DFT results

When a Se-for-Te substitution (site 3 of 6) in a sheet of SnSb₃Te₆ (1 out of 12) is calculated with DFT-HSE06, the work function is 5.00 eV.
When the (110) surface of SnPo (F-43m) (7.6 Å film) is calculated with DFT (LDA), the electron affinity χ is 4.25 eV.
We ran SG4 on the (112̄0) facet of Mg₂HgZnTe₄ (#156) (slab thickness = 6.7 Å) and found that its ionisation energy is 5.39 eV.
When a Pd-for-Ni substitution (site 1 of 3) in Ni₃Fe (#129) (16.7% Pd doping) is calculated with PBEsol+SOC, the electronic density of states near the Fermi level (within about 0.4 eV) is 1.346 states/eV per atom, the net spin magnetic moment per cell is 8.597 μ_B, the largest single-site spin moment (m_max) is 2.601 μ_B and the maximum absolute m_orb over all atomic sites is 0.062 μ_B.
When Pb₆Cd₂TeSSe₆ (#107) is calculated with DFT-PBEsol, the formation energy per atom is -0.46 eV atom⁻¹.
When a Ti-for-Hg substitution in Cu₂HgSiSe₄ (#31) (1 out of 4) is calculated with HISS (remark: doubtful), the theoretical widest gap in the density of states around EF is 1.548 eV.
When Pb₃TiSn₂O₉ (#156) is calculated with DFT-r2SCAN, the unit-cell edge length a is 5.719 Å and the lattice parameter c is 7.064 Å.
When Ag2Hg4InGaSe8 (Pm) is calculated with PET-OMat-S (machine-learned potential), the compression modulus is 43 GPa.